Calculated properties

O hopping along O-Si⁴⁺-O at a Si(110)/SiO2 interface, model G (around 18: Si-O-Si 137° and 153°) at -0.1% strain by PET-MAD (a learned potential) → ΔE of the hop 0.552 eV, hopping barrier 0.848 eV